Simulation summary

We ran PBEsol on the band of the O-H stretch of weakly hydrogen-bonded OH bonded to Si (the lower in wavenumber of 2 such; 3 modes per cell) at the reacting site before the step O-H* + Si(nPr)(OMe)3 → O-Si(OMe)3* + C3H8 on α-cristobalite SiO2(101) with 4.9 single silanols per nm² (1.6 nm² cell) (remark: such values missed their lab check in r2SCAN+rVV10) and found that its harmonic vibrational frequency (intensity-weighted average) is 3491 1/cm.